## ZnMn3O10 (P-1, #2)
r2SCAN+U+rVV10 results
electric field gradient Vzz at Zn: 13.7 ×10²¹ V/m²
Zn-site field-gradient asymmetry parameter: 0.04
magnitude of CQ(Zn): 40.5 MHz
highest Zn NQR frequency: 12.1 MHz

## ordered SnTe0.5S0.5 (R-3m, #166)
r2SCAN+rVV10 results
electric field gradient Vzz at Sn: -0.40 ×10²¹ V/m²
Sn-site field-gradient asymmetry parameter: 0.00

## BaSrGa (I4mm, #107)
r2SCAN+rVV10 results
electric field gradient Vzz at Ba: -1.14 ×10²¹ V/m²
Ba-site field-gradient asymmetry parameter: 0.00
magnitude of CQ(Ba): 6.50 MHz
highest Ba NQR frequency: 3.25 MHz
electric field gradient Vzz at Sr: 3.73 ×10²¹ V/m²
Sr-site field-gradient asymmetry parameter: 0.00

## YPt2ZnGa (I-4m2)
DFT-r2SCAN results
electric field gradient Vzz at Pt: -25.0 ×10²¹ V/m²
Pt-site field-gradient asymmetry parameter: 0.12

## Sr2Pt4AuSb3 (P-4m2, #115)
DFT-r2SCAN results
electric field gradient Vzz at Au: 9.38 ×10²¹ V/m²
Au-site field-gradient asymmetry parameter: 0.00

## HgCdS2 (Pmn21)
r2SCAN+rVV10 results
electric field gradient Vzz at Hg: 1.16 ×10²¹ V/m²
Hg-site field-gradient asymmetry parameter: 0.46
magnitude of CQ(Hg): 10.9 MHz
highest Hg NQR frequency: 5.62 MHz

## La4RhIrTe2 (P2/m, #10)
r2SCAN+rVV10 results
electric field gradient Vzz at Ir: -10.2 ×10²¹ V/m²
Ir-site field-gradient asymmetry parameter: 0.30
magnitude of CQ(Ir): 200 MHz
highest Ir NQR frequency: 102 MHz

## SrCaPt (Pnma, #62)
DFT-r2SCAN results
electric field gradient Vzz at Pt: -4.30 ×10²¹ V/m²
Pt-site field-gradient asymmetry parameter: 0.99

## Ti2CoPt2CuAl2 (P-4m2, #115)
DFT-r2SCAN results
electric field gradient Vzz at Co: -0.13 ×10²¹ V/m²
Co-site field-gradient asymmetry parameter: 0.38

## YIrSi3 (I4mm, #107)
DFT-r2SCAN results
electric field gradient Vzz at Ir: -9.53 ×10²¹ V/m²
Ir-site field-gradient asymmetry parameter: 0.00
magnitude of CQ(Ir): 188 MHz
highest Ir NQR frequency: 94.0 MHz

## AuScTe2 (P-421m)
r2SCAN+rVV10 results
electric field gradient Vzz at Au: 6.72 ×10²¹ V/m²
Au-site field-gradient asymmetry parameter: 0.00
magnitude of CQ(Au): 88.9 MHz
highest Au NQR frequency: 44.5 MHz

## ScNiPt2 (P4/mmm, #123)
DFT-r2SCAN results
electric field gradient Vzz at Pt: 12.2 ×10²¹ V/m²
Pt-site field-gradient asymmetry parameter: 0.98

## Ni2PtGe4 (R-3m)
DFT-r2SCAN results
electric field gradient Vzz at Pt: -21.9 ×10²¹ V/m²
Pt-site field-gradient asymmetry parameter: 0.00

## Sc4FePt3 (P4/mmm, #123)
DFT-r2SCAN results
electric field gradient Vzz at Fe: -0.84 ×10²¹ V/m²

## ordered Ba0.5Sr0.5Hg2 (P6/mmm, #191)
DFT-r2SCAN results
electric field gradient Vzz at Hg: 34.2 ×10²¹ V/m²
Hg-site field-gradient asymmetry parameter: 0.00

## K2Au2ThSe4 (C2/m, #12)
r2SCAN+rVV10 results
electric field gradient Vzz at Au: 14.9 ×10²¹ V/m²
Au-site field-gradient asymmetry parameter: 0.04

## Ir2Zn3Al8 (Cmmm, #65)
DFT-r2SCAN results
electric field gradient Vzz at Ir: -10.4 ×10²¹ V/m²
Ir-site field-gradient asymmetry parameter: 0.76
magnitude of CQ(Ir): 205 MHz
highest Ir NQR frequency: 112 MHz

## TlBiHgF6 (P-31c)
DFT-r2SCAN results
electric field gradient Vzz at Tl: 1.83 ×10²¹ V/m²

## Sr3Os2O10 (C2/m, #12)
DFT-r2SCAN results
electric field gradient Vzz at Os: 18.1 ×10²¹ V/m²
Os-site field-gradient asymmetry parameter: 0.68
magnitude of CQ(Os): 376 MHz
highest Os NQR frequency: 202 MHz

## Mg3PtIn3 (P63/mmc)
DFT-r2SCAN results
electric field gradient Vzz at Pt: -4.98 ×10²¹ V/m²
Pt-site field-gradient asymmetry parameter: 0.00

## Hf2MnPt (P4/mmm, #123)
DFT-r2SCAN results
electric field gradient Vzz at Hf: 5.02 ×10²¹ V/m²
magnitude of CQ(Hf): 409 MHz
highest Hf NQR frequency: 87.6 MHz

## BaAuF6 (C2/m, #12)
DFT-r2SCAN results
electric field gradient Vzz at Au: -10.9 ×10²¹ V/m²
Au-site field-gradient asymmetry parameter: 0.00

## Ca2AuAs2 (C2/m, #12)
DFT-r2SCAN results
electric field gradient Vzz at Au: 45.1 ×10²¹ V/m²
Au-site field-gradient asymmetry parameter: 0.16
magnitude of CQ(Au): 597 MHz
highest Au NQR frequency: 300 MHz

## Zr3Ir2Au3 (P-62m)
DFT-r2SCAN results
electric field gradient Vzz at Ir: 25.4 ×10²¹ V/m²
Ir-site field-gradient asymmetry parameter: 0.00